compound & space group & case & theory & remark & total spin magnetic moment of the cell [μ_B] & largest single-site spin moment (m_max) [μ_B] \\
\hline
In3Al2Sb5 & I-4m2 & neutral Sb vacancy (next to 2 Al and 2 In), 30-atom cell & EV93 & doubtful: the moment doesn't fit the electron count, so bands are partly filled on this k-mesh & 0.515 & 0.028 \\
Al₄GaIn₃N₈ & P3m1, #156 & neutral nitrogen vacancy (site 4 of 8), 48-atom simulation cell & DFT-r2SCAN & - & 1 & 0.066 \\